Calculated properties

Within MACE-MPA-0 (machine-learned potential), Ti4Y2O9 (space group R3) is found to have a lowest zone-centre optic mode frequency (negative when imaginary) of -51.51 1/cm.
Ta2Nb2Si3Ge (space group Pm) (+1.5% biaxial strain in the (001) plane, other dimensions held) was studied in DFT-PBEsol, where its mean distance to the closest neighbouring atom equals 2.664 Å, its d_min(Ta–first shell) equals 2.651 Å and its maximum first-shell bond length around tantalum equals 3.277 Å.
Within EAM (force field), PdPt₃Fe₁₂ (space group I4/mmm) (+2% uniaxial strain along [001], other dimensions held) is found to have an E(ε) − E(0) of 2.517 meV/atom and a longitudinal stress in uniaxial tension (+) or compression (−) of 3.352 GPa.
Within PBE+D3(BJ), rhombohedral indium(II) selenide is found to have a volume per atom of 29.3 Å³/atom.
double perovskite IrCaBa₂O₆ (+0.8% uniaxial strain along [001]) was studied in DFT (r2SCAN) (remark: not the ground state), where its largest atomic spin magnetic moment equals 0.000 μB.
Within PET-OMAD-S (machine-learned potential), Al₂YN₃ (space group Immm) (on the lattice of YSc2N3) (remark: without LO-TO splitting) is found to have a highest-frequency Γ mode without LO–TO splitting of 509 1/cm.
A two-dimensional crystal of GeCl₂ (germanous chloride) was studied in DFT (r2SCAN), where its VBM depth below vacuum equals 7.17 eV.
Within DFT-PBEsol, a two-dimensional crystal of ReVS₄ (+1% biaxial strain in its plane) is found to have a VBM depth below vacuum of 5.69 eV.
ordered PbS₀.₂Se₀.₄Te₀.₄ (space group R3m) (+2.4% biaxial strain in the (0001) plane) was studied in hybrid DFT (HSE06), where its calculated E_g (direct) equals 0.896 eV.
TbAs (terbium monoarsenide) (space group I4/mmm) (on the lattice of TbP) was studied in DFT-PBE, where its largest atomic spin magnetic moment equals 5.777 μB. When unstrained TbAs (rock salt) is measured, the ordered moment is 7.7 μB (for Tb).
HfTiO4 (space group Pmmn) (at 5 GPa) was studied in DFT-PBE, where its CBM effective mass equals 0.97 mₑ.
ScInN2 (space group P4/mmm) (+3% uniaxial strain along [001]) was studied in DFT (r2SCAN) (remark: without LO-TO splitting), where its highest-frequency Γ mode without LO–TO splitting equals 481 1/cm.